DFT results

hydroxylated monoclinic ZrO2 (-111) facet with 4.5 μ-OH groups per nm², surface Zr atom (bonded to 6 O, and to O of the adsorbate; 1.7 Å below the adsorbate-free surface's top heavy atom) beside intact adsorbed iPrOH, coverage 0.75 per nm² by r2SCAN on r2SCAN+rVV10 geometries (remark: a bond of the surface opens) => Bader charge of Zr (ground state) 2.65 e, Bader charge of Zr (with the core hole, counting its charge) 2.70 e
clean TiN(100), reaction HfCl4 → HfCl3* + Cl* at a full inhibitor layer of butanal (bound by butanal → C4H7O* + ½ H2; 5.6 per nm²), 1.78 nm² cell by r2SCAN+rVV10 (remark: not checked against measurements; other bonds change too) => reaction energy (from the separated reactants to the adsorbed products) -1.21 eV
amorphous indium gallium zinc oxide with an atomic ratio of In:Ga:Zn = 3:1:1, O atom (bonded to 3 In and 1 Zn at 2.06 to 2.29 Å), defect-free, quenched sample 2 by r2SCAN with semicore states (remark: such values missed their lab check; a learned potential made the glass) => quadrupole coupling C_Q of ¹⁷O 3.07 MHz
4H-CSi [P63mc], tungsten atom occupying a silicon lattice site (WSi), 4H polytype, charge -1, spin 3/2, on the hexagonal site of Si, about C3v symmetry, nucleus: W with 4 C at 2.03 to 2.09 Å, part of the defect and with the most spin by r2SCAN on HSE06 geometries => net spin on the atom (in its Voronoi cell) 1.587 electrons
pristine Co(0001), ordered monolayer of the phosphonic acid C12H27O3P (R-PO(OH)2 → RPO3H* + ½ H2, R = dodecyl), 3.81 molecules per nm², 1 per cell by optB88-vdW on rev-vdW-DF2 geometries (remark: not checked against measurements; uncertain by about 0.2 μB) => change in the ferromagnetic slab's spin moment on coating 0.1 μB per molecule
Rh2Si2Y [I4/mmm], r2SCAN structure by DFT-r2SCAN => product ρλ of resistivity and mean free path (constant mean free path, along a) 19.3 ×10⁻¹⁶ Ω m², product ρλ of resistivity and mean free path (constant mean free path, along c) 11.3 ×10⁻¹⁶ Ω m², product ρλ of resistivity and mean free path (constant mean free path, from the conductivity's mean over directions) 15.6 ×10⁻¹⁶ Ω m²
two-atom system of uncharged C and La in free space, lowest electronic state found, spin-unrestricted by scalar-relativistic r2SCAN => expectation value of S² (0.15 Å apart) 3.75, expectation value of S² (0.2 Å apart) 3.75, expectation value of S² (0.25 Å apart) 3.75, expectation value of S² (0.3 Å apart) 0.75, expectation value of S² (0.35 Å apart) 0.75, expectation value of S² (0.4 Å apart) 0.76
reaction MoCp(CO)2(NO)* → MoCp(CO)(NO)* + CO* on Mo(110) by optB88-vdW//rev-vdW-DF2 (remark: this method puts whole depositions too far uphill) => reaction energy (each species adsorbed separately) -0.08 eV
the gas-phase dissociative electron attachment e⁻ + GeMe2I2 → GeMe2I⁻ + I by ωB97M-V//ωB97X-D3(BJ) (remark: not checked against measurements) => thermochemical threshold energy at 0 K 0.56 eV
InGaZnO4 [P2/m], Ag on Ga's site, Ga and Zn ordered in rows, charge -1, spin 1/2, about Cs symmetry, nucleus: In with 6 O at 2.16 to 2.23 Å, 3.68 Å from the atom with the most spin by DFT-HSE06 (remark: the isotropic part lacks core polarization) => principal ¹¹⁵In hyperfine value (smallest in size) -12.7 MHz, principal ¹¹⁵In hyperfine value (middle in size) -14.7 MHz, principal ¹¹⁵In hyperfine value (largest in size) -14.9 MHz
SiHBr2 adsorbed on Si-terminated ZrSi2(021) (axes c < a < b) by r2SCAN+rVV10//rev-vdW-DF2 (remark: the same calculation in rev-vdW-DF2 missed its lab check) => formation energy (against HBr(g), SiH4(g) and H2(g)) -2.88 eV
Ta [Im-3m], Al randomly substituted for Ta, 6.0 per 100 lattice sites by DFT-PBEsol => shortest distance from Al to the nearest Al 2.84 Å, shortest distance from Al to the nearest Ta 2.76 Å, shortest distance from Ta to the nearest Ta 2.75 Å